Calculated properties

Task: estimate the HSE06+D3 result for TeBiCl (P3m1).
Answer: second-order elastic constant C33 16.43 GPa, second-order elastic constant C44 5.78 GPa and polycrystalline Poisson's ratio ν (Hill average) 0.249

Q: What does HSE06 give for Fr2TiH6 (P-3m1)?
A: The second-order elastic constant C33 is 12.08 GPa, the second-order elastic constant C44 is 5.77 GPa, the polycrystalline Poisson's ratio ν (Hill average) is 0.267, the polycrystalline longitudinal elastic wave velocity vl is 2.030 km/s, the speed of sound (shear waves, polycrystal) is 1.145 km/s and the elastic-constant Debye temperature TD is 138.9 K.

Q: What does r²SCAN give for MgHgSe2 (P-4m2)?
A: The second-order elastic constant C33 is 58.46 GPa, the second-order elastic constant C44 is 23.16 GPa, the polycrystalline Poisson's ratio ν (Hill average) is 0.359, the polycrystalline longitudinal elastic wave velocity vl is 3.522 km/s, the speed of sound (shear waves, polycrystal) is 1.653 km/s and the elastic-constant Debye temperature TD is 182.7 K.

Q: What does PBEsol give for SrPbMgH6 (P3m1) (constrained to the BaSrMgH6 lattice)?
A: The second-order elastic constant C33 is 50.17 GPa, the second-order elastic constant C44 is 15.41 GPa, the polycrystalline Poisson's ratio ν (Hill average) is 0.191, the polycrystalline longitudinal elastic wave velocity vl is 3.322 km/s, the speed of sound (shear waves, polycrystal) is 2.054 km/s and the elastic-constant Debye temperature TD is 289.6 K.

Task: estimate the PBEsol result for BaMgCu (P4/nmm).
Answer: second-order elastic constant C33 18.59 GPa, second-order elastic constant C44 12.59 GPa, polycrystalline Poisson's ratio ν (Hill average) 0.265, polycrystalline longitudinal elastic wave velocity vl 2.791 km/s, speed of sound (shear waves, polycrystal) 1.577 km/s and elastic-constant Debye temperature TD 171.4 K

Task: estimate the PBEsol result for Co2PtNiSi2 (P-4m2).
Answer: second-order elastic constant C33 350.8 GPa, second-order elastic constant C44 64.27 GPa, polycrystalline Poisson's ratio ν (Hill average) 0.333, polycrystalline longitudinal elastic wave velocity vl 5.800 km/s, speed of sound (shear waves, polycrystal) 2.900 km/s and elastic-constant Debye temperature TD 414.9 K

Q: What does HSE06 give for PtNi2Si4 (R-3m)?
A: The second-order elastic constant C33 is 393.6 GPa, the second-order elastic constant C44 is 87.72 GPa, the polycrystalline Poisson's ratio ν (Hill average) is 0.328, the polycrystalline longitudinal elastic wave velocity vl is 6.084 km/s, the speed of sound (shear waves, polycrystal) is 3.076 km/s and the elastic-constant Debye temperature TD is 431.4 K.

Q: What does vdW-DF give for chromium dinitride (P-6m2)?
A: The second-order elastic constant C33 is 1083 GPa, the second-order elastic constant C44 is 222.4 GPa, the polycrystalline Poisson's ratio ν (Hill average) is 0.208, the polycrystalline longitudinal elastic wave velocity vl is 10.54 km/s, the speed of sound (shear waves, polycrystal) is 6.403 km/s and the elastic-constant Debye temperature TD is 1043 K.

Task: estimate the PBEsol result for Ca2ZnWO6 (R3).
Answer: second-order elastic constant C33 147.1 GPa, second-order elastic constant C44 46.17 GPa, polycrystalline Poisson's ratio ν (Hill average) 0.325, polycrystalline longitudinal elastic wave velocity vl 5.757 km/s, speed of sound (shear waves, polycrystal) 2.933 km/s and elastic-constant Debye temperature TD 429.1 K

Task: estimate the N12 result for potassium hexafluorobismuthate(V) (R-3).
Answer: second-order elastic constant C33 20.76 GPa, second-order elastic constant C44 5.36 GPa, polycrystalline Poisson's ratio ν (Hill average) 0.305, polycrystalline longitudinal elastic wave velocity vl 2.161 km/s, speed of sound (shear waves, polycrystal) 1.145 km/s and elastic-constant Debye temperature TD 149.8 K

Q: What does LDA give for MnOs6Ga (P-6m2)?
A: The second-order elastic constant C33 is 683.1 GPa, the second-order elastic constant C44 is 132.8 GPa, the polycrystalline Poisson's ratio ν (Hill average) is 0.323, the polycrystalline longitudinal elastic wave velocity vl is 5.429 km/s, the speed of sound (shear waves, polycrystal) is 2.776 km/s and the elastic-constant Debye temperature TD is 390.8 K.

Q: What does PBEsol give for VRe7 (P4/mmm)?
A: The second-order elastic constant C33 is 457.2 GPa, the second-order elastic constant C44 is 173.4 GPa, the polycrystalline Poisson's ratio ν (Hill average) is 0.344, the polycrystalline longitudinal elastic wave velocity vl is 5.243 km/s, the speed of sound (shear waves, polycrystal) is 2.559 km/s and the elastic-constant Debye temperature TD is 351.6 K.